First-principles data

At the r²SCAN ΔSCF level, a substitutional bismuth impurity paired with a substitutional bismuth impurity in c-elemental silicon (charge 0, atom: Bi with 6 Si at 2.59 to 3.16 Å and 1 Bi at 3.19 Å, part of the defect) (remark: such values missed their lab check, which had only other elements; one k-point can split like atoms by about 0.3 eV; the frozen core may make Bi's shifts too large) shows a Bi 4f binding energy minus that of bismuth substituting for silicon in charge state +1 of -0.92 eV, an initial-state Bi 4f binding-energy shift with respect to the Bi_Si defect with charge +1 of -0.70 eV and a final-state screening term in ΔE_B(Bi 4f) relative to Bi_Si(q = +1) of -0.22 eV.
At the transition-state theory on PBEsol with r²SCAN+rVV10's prefactor level, an isolated W adatom on Ru(0001) with 25% Mo in the top layer (remark: not checked against measurements; the added element's arrangement is assumed) shows an adatom hop rate per path along the easy diffusion direction at 25 °C of 4.1e-07 s⁻¹, an adatom hop rate per path along the easy diffusion direction at 100 °C of 0.0025 s⁻¹, an adatom hop rate per path along the easy diffusion direction at 250 °C of 52 s⁻¹ and an adatom hop rate per path along the easy diffusion direction at 400 °C of 13000 s⁻¹.
At the r2SCAN meta-GGA level, vacancy-compensated Be-doped HfO2 (monoclinic, P21/c) with 3.12% Be on cation sites and 1.56% vacancies on O sites (-2% biaxial strain relative to the polar phase's (001) plane, lowest-energy orientation for this phase, one Hf31BeO63 SQS cell) (remark: not checked against measurements) shows a ΔE vs. polar Pca21 film of -66.1 meV per formula unit.
According to r²SCAN+rVV10, tetragonal (P42/nmc) Hf0.5Zr0.5O2 with Y on 12.5% of the cation sites and F on 6.25% of the anion sites (stress-free, one quasi-random Hf14Zr14Y4O60F4 cell) (remark: this method missed its lab check) has an energy difference from the polar Pca2_1 phase, E − E(Pca2_1) of 34.2 meV per formula unit.
At the PBEsol + non-self-consistent spin-orbit coupling on rescaled r²SCAN geometries level, a freestanding 1.1-nm-thick (111)-oriented thin film of OsSi (osmium monosilicide) (Pm-3m) (thickness 13 atomic layers, two Si-terminated surfaces, T = 300 K, I ∥ [10-1]) (remark: not checked against measurements) shows a width-normalised ballistic conductance for a chemical potential shift of -0.2 eV of 9.14 G₀/nm, a width-normalised ballistic conductance for a chemical potential shift of -0.1 eV of 9.23 G₀/nm, a width-normalised ballistic conductance for a chemical potential shift of +0.1 eV of 6.32 G₀/nm and a width-normalised ballistic conductance for a chemical potential shift of +0.2 eV of 5.65 G₀/nm.
According to HSE06-D3(BJ)//r²SCAN+rVV10, the reaction SiCl3* → SiCl2* + Cl* (decomposition of an adsorbed fragment; the group's Cl moves to a surface Ge atom that is bonded to its site, and its Si atom bonds to a surface Ge atom that is bonded to its site) at neighbouring atoms of two dimers in one row (Ge-SiCl3 and Ge-Cl) on otherwise clean germanium (001)-(2×1) surface (surface cell area 2.56 nm²) (remark: r2SCAN+rVV10 missed its lab check on barriers; a state with two lone dangling bonds may have a lower, spin-polarized form) has an E_act of 1.03 eV and an activation energy for the back reaction of 0.62 eV.
At the transition-state theory on PBEsol with r²SCAN+rVV10's prefactor level, Fe_1 on monolayer WS2 (remark: the same calculation in r2SCAN+rVV10 missed its lab check on barriers) shows an adatom hop rate per path along the easy diffusion direction at 25 °C of 9.8e-05 s⁻¹, an adatom hop rate per path along the easy diffusion direction at 100 °C of 0.24 s⁻¹, an adatom hop rate per path along the easy diffusion direction at 250 °C of 1700 s⁻¹ and an adatom hop rate per path along the easy diffusion direction at 400 °C of 240000 s⁻¹.
At the RPBE on r²SCAN geometries level, cobalt on the ruthenium site in RuSi (ruthenium monosilicide) (Pm-3m) (remark: a structure wasn't relaxed in its final electronic state) shows an atomic magnetic moment of cobalt of 0 Bohr magnetons.
At the HSE06 hybrid DFT level, Mn on Ga's site in zinc-blende GaAs (F-43m) (charge -1, spin 5/2, about Td symmetry, nucleus: Mn with 4 As at 2.51 Å, part of the defect and with the most spin) shows a local spin population from Voronoi analysis of 4.705 electrons, a s-orbital spin population in the atom's PAW sphere of 0.039 electrons, a local p-channel spin population (PAW-sphere projection) of 0.066 electrons and a d contribution to the site's PAW-sphere spin magnetisation of 4.281 electrons.
According to BEEF-vdW on rescaled rev-vdW-DF2 geometries, subsurface interstitial H under the Mo(110) surface (1.8 H atoms/nm², most stable site 2.15 to 4.3 Å deep) has an absorption energy of H relative to ½ H2(g) (negative = exothermic) of 0.77 eV.
At the PW6B95-D3(BJ)//ωB97X-D3(BJ) level, an intermediate of the gas-phase oxidative addition Rh(hfac)(CO) + HCl → RhH(hfac)Cl(CO) (singlet, with both the old and the new bonds; hfac: hexafluoroacetylacetonate) (remark: not checked against measurements) shows an enthalpy change from the free reactants at 298 K of -68.5 kJ mol⁻¹.
At the GGA-PBEsol level, In diffusion along the Σ11 (113)[1-10] symmetric tilt grain boundary in fcc Ir (remark: the same calculation in r2SCAN missed its lab check) shows a substitutional indium energy relative to the most stable indium state there of 0.00 eV and a relative stability of the In_Ir–V_Ir pair (energy above the most stable In state there) of 0.77 eV.
At the DD-RSH-CAM level, gadolinium on the cadmium site in CdMg3Te4 (P-43m) (ordered alloy) (remark: a lower state may be missing; a charge may not be stable; this method missed its lab check on levels) shows a zero-phonon line (ZPL) for hole capture at q = 0 of 3.13 eV, a Franck–Condon shift for hole capture at charge 0 of 0.76 eV, a mean phonon energy E_ph for capture of a hole by the 0 charge state of 19 meV, a lower-bound Huang-Rhys factor for capture of a hole by the defect with charge 0 of 39.8, a classical barrier for nonradiative hole capture in charge state 0 of 1.83 eV and a luminescence band maximum for radiative capture of a hole by the defect with charge 0 of 2.36 eV.
According to HSE06 on r²SCAN geometries, an O atom (bonded to 2 In, 1 Ga and 1 Zn at 1.87 to 2.26 Å) in In-Ga-Zn oxide (amorphous, 10:1:1 metal atomic ratio) (defect-free, melt-quenched sample 7) (remark: such values missed their lab check; a learned potential made the glass) has a ¹⁷O quadrupole coupling constant (C_Q) of -1.27 MHz.
According to DD-PBE0 on HSE06 geometries, aluminum on the silicon site paired with titanium on the hafnium site in hafnon (hafnium(IV) silicate) (charge +1, spin 1, about C1 symmetry, nucleus: O with 1 Si at 1.62 Å and 2 Hf at 2.11 to 2.35 Å, 2.71 Å from the atom with the most spin) has an a_iso(¹⁷O) of -3.61 MHz, an anisotropic ¹⁷O hyperfine coupling constant b (A∥ = a + 2b) of -3.95 MHz, an e²qQ/h for ¹⁷O of 3.12 MHz and a local spin population from Voronoi analysis of 0.041 electrons.
At the r²SCAN with a full core hole level, an O atom (of a hydroxyl; neighbours In at 2.19 Å (which has 6 O), In at 2.20 Å (6 O), Zn at 2.27 Å (4 O); H at 0.981 Å; 0.98 Å from the defect) at interstitial H (charge +1; as a hydroxyl; nearest metals In at 2.6 Å, In at 2.6 Å, Zn at 2.8 Å, Ga at 3.0 Å and Ga at 3.0 Å) in a-InGaZnO4 at a low density of 5.53 g/cm³ (broadening of 1 eV, energy axis shifted so the ZnO peak matches experiment) (remark: not checked against measurements; a learned potential made the glass) shows an O K-edge absorption intensity at the top of peak 1 of 3 (as a cross section) of 1.52 Mb, a peak absorption cross section at the oxygen K edge (2nd peak out of 3) of 0.76 Mb and a photoabsorption cross-section σ at the 3rd of 3 O K-edge peaks of 0.61 Mb.
At the r2SCAN meta-GGA level, Pt on Al's site in alpha-Al2O3 (R-3c) (net spin 1 μB at charge -4 and 0 μB at charge -5) (remark: it has rearranged away from the named sites; one charge is never the lowest (negative U); the same atoms are lower as another defect; an unsure charge correction; such energies were too low in their lab check) shows an E_abs for electron photoemission to the conduction band from q = -5 (vertical) of 3.06 eV and a vertical emission energy for radiative hole capture at charge state -5 of 4.09 eV.
At the r²SCAN+rVV10 level, tetragonal ZrO2:Y,W (P42/nmc, 6.25% Y and 3.12% W relative to all cations) (0 GPa, Zr29Y2WO64 quasirandom supercell, single configuration) shows a mass density of 6.186 g/cm^3 and an effective polar phonon frequency ω_eff of 234 cm^-1.
At the r²SCAN+rVV10 level, a shorted Zn0.67Mg0.33O thin-film capacitor (wurtzite structure, (0001) orientation) with WN(0001) electrodes terminated by nitrogen (8 cation planes thick, ordered alloy with zigzag chains of the rarer cation, NiAs-type WN strained to fit the film, abrupt single-domain model, at the interface that the polarization points toward) (remark: not checked against measurements; an electrode reconstructed) shows a density of atomic contacts across the interface between film-side Zn and electrode-side N of 7.3 per nm², a shortest distance from a film zinc atom to an electrode nitrogen atom of 2.11 angstrom, a ⟨d⟩ of Zn(film)–N(electrode) contacts of 2.11 angstrom, a density of atomic contacts across the interface between film-side Mg and electrode-side N of 7.3 per nm², a shortest distance from a film magnesium atom to an electrode nitrogen atom of 2.27 angstrom and a ⟨d⟩ of Mg(film)–N(electrode) contacts of 2.30 angstrom.
At the PBE0-D3(BJ)//ωB97X-D3(BJ) level, the initial complex formed between ScBr3 and CH3SH in the gas phase before protolytic cleavage to Sc(CH3S)Br2 and HBr (singlet spin state) (remark: not checked against measurements) shows an enthalpy change from the free reactants at 298 K of -116.8 kJ mol⁻¹.
According to optB86b-vdW on r²SCAN geometries, vacancy-mediated nickel diffusion in NbSi2 (niobium disilicide) (P6_222) (substitutional on the Nb site, paired with V_Nb) (remark: not checked against measurements; an upper bound; activation energies built on it missed their lab check) has a migration energy along [001] of 4.40 eV, an upper bound on the 3D migration barrier of 4.53 eV and a highest transition-state energy among the impurity hops, referenced to the ground-state impurity–vacancy complex of 2.42 eV.
At the r2SCAN meta-GGA level, an O atom (bonded to 2 In and 1 Ga; 3.84 Å from the defect) at interstitial H (charge +1; as a hydroxyl; nearest metals Ga at 2.3 Å, In at 2.6 Å, In at 2.6 Å, Ga at 2.7 Å and Ga at 2.7 Å) in amorphous InGaO_x (In/Ga = 1/2) (remark: not checked against measurements; a learned potential made the glass; without the cell's charged background, about 0.2 eV higher per unit of positive charge; with the core hole its sign may differ) shows an initial-state contribution to the O 1s binding energy shift from the average over O atoms in the defect-free film of -0.10 eV and an initial-state O 1s core-level binding energy shift relative to the same atom in the defect-free structure of 0.00 eV.
According to HISS, ruthenium on the germanium site in argutite (germanium(IV) oxide) (overall spin moment 3 μB when the defect charge is +1, 2 μB when it is 0) (remark: such barriers missed their lab check, and real ones can be far lower) has a height of the crossing point above the initial-state minimum in the configuration coordinate diagram, hole capture at q = 0 of 0.07 eV and a nonradiative hole capture barrier in the Marcus approximation, charge state 0 before capture of 0.06 eV.
According to HSE06-D3(BJ)//r²SCAN+rVV10, the reaction FeCl* + 2 F* → Fe vacancy + FeF2Cl(g) at a top Fe atom (originally bonded to 5 F) on fivefold-coordinated site on FeF3(01-12) (surface unit cell of 1.33 nm²) (remark: not checked against measurements; a state may be metastable) has an etch product desorption energy of 4.05 eV.
At the r2SCAN meta-GGA level, an O atom (bonded to 1 In and 2 Ga; 3.45 Å from the defect) at an O vacancy holding one H (charge -1; as H on metal; the missing O was bonded to 1 In and 2 Ga; nearest metals Ga at 1.3 Å, Ga at 2.0 Å, In at 2.2 Å, Ga at 3.5 Å and Ga at 3.6 Å) in amorphous InGaO_x (In/Ga = 1/5) (remark: not checked against measurements; a learned potential made the glass; metals trap two of the electrons, and in HSE06 such forms are almost never as stable as charge +1; without the cell's charged background, about 0.2 eV higher per unit of positive charge; with the core hole its sign may differ) shows an initial-state contribution to the O 1s binding energy shift from the average over O atoms in the defect-free film of -0.59 eV and an initial-state O 1s core-level binding energy shift relative to the same atom in the defect-free structure of -0.32 eV.
According to GGA-PBEsol, interstitial antimony in bromellite (beryllium monoxide) (in the energetically most favorable arrangement on its migration route) (remark: a rival form or path lies close; not checked against measurements) has a min eig(P_ij), elastic dipole tensor, q = -1, E_F − E_VBM = 0 (positive for expansion) of 35.2 eV, an intermediate principal value of the elastic dipole tensor (positive = expansive) for charge state -1, Fermi level at the VBM of 46.5 eV and an elastic dipole tensor, max. principal value (q = -1, E_F at VBM, > 0 for expansion) of 62.1 eV.
At the HSE06 hybrid DFT level, fluorine on the oxygen site paired with yttrium on the hafnium site in HfZrO4 (hafnium zirconate) (Pc) (ordered alloy, lowest-energy configuration for each charge state) (remark: its two charges lie on unlike sites or axes; not checked against measurements) shows a defect level E(0/-2) − E_v, hydrostatic strain with ΔV/V₀ = -1.5% of 5.427 eV, a defect level E(0/-2) − E_v, hydrostatic strain with ΔV/V₀ = +1.5% of 5.329 eV, an ε(0/-2) − E_VBM at -2% biaxial (001) strain of 5.353 eV, an ε(0/-2) − E_VBM at +2% biaxial (001) strain of 5.342 eV, an ε(0/-2) − E_VBM under [100] uniaxial stress at -1% strain of 5.350 eV and an ε(0/-2) − E_VBM under [100] uniaxial stress at +1% strain of 5.400 eV.
According to transition-state theory on r²SCAN+rVV10, a Pt adatom on Al(110) (remark: this method missed its lab check on barriers; the adatom is metastable, as it's lower once it enters or rearranges the surface) has a single-path hopping rate in the second most favourable direction at 25 °C of 2.7e-20 s⁻¹, a single-path hopping rate in the second most favourable direction at 100 °C of 6.9e-14 s⁻¹, a single-path hopping rate in the second most favourable direction at 250 °C of 1.4e-06 s⁻¹ and a single-path hopping rate in the second most favourable direction at 400 °C of 0.015 s⁻¹.
According to RPBE//rev-vdW-DF2, the reaction SiCH3* + H* → CH4* + Si* on Si-terminated tetragonal MoSi2(112) precovered with 14.5 O per nm² (1.24 nm² cell) (remark: not checked against measurements; the surface itself rearranges; the layer rearranges into a higher form than its reference, and a lower one may exist; the layer has a lower arrangement that the search missed; may include a further rebuilding of the surface) has a reaction energy for separately adsorbed reactants and products of -0.32 eV.
At the HSE06 hybrid DFT level, hafnium on the aluminum site paired with scandium on the aluminum site in w-aluminium nitride (charge 0, spin 1/2, about C1 symmetry, nucleus: Al with 4 N at 1.88 to 1.89 Å, 5.4 Å from the atom with the most spin) shows a ²⁷Al quadrupolar coupling constant of 1.73 MHz, an asymmetry of the EFG tensor of 0.33, a local spin population from Voronoi analysis of 0.005 electrons, a s-orbital spin population in the atom's PAW sphere of 0.002 electrons and a local p-channel spin population (PAW-sphere projection) of 0.002 electrons.
At the r²SCAN+rVV10//rev-vdW-DF2 level, dissociation of adsorbed Si2H6 into 2 adsorbed SiH3 on the Si-terminated TaSi2(10-12) surface precovered with 11.8 Si per nm² (1.53 nm² surface supercell) (remark: not checked against measurements) shows a reaction energy for separately adsorbed reactants and products of -1.65 eV.
At the r²SCAN+rVV10 level, a surface Ti atom (bonded to 9 Ti, and to Cl of the adsorbate; 0.1 Å below the adsorbate-free surface's top heavy atom; one of 4 alike) beside reacted HfCl4 (split into Cl2Hf (on Ti) and 2 × Cl (on Ti)) on bare Ti(0001) (coverage 0.84 per nm²) (remark: other products may be lower) shows a shortest Ti–Ti bond length of 2.76 angstrom, an upper end of the Ti–Ti bond-length range of 3.09 angstrom and a d(Ti–Cl_ads) of 2.48 angstrom.